Simulation summary

trigonal SrMn2Sb2 (space group P-3m1), S(Sb) defect, 1 in 12 by DFT-HSE06 => theoretical largest energy gap near the Fermi level 0.653 eV, theoretical occupied-unoccupied gap 0.000 eV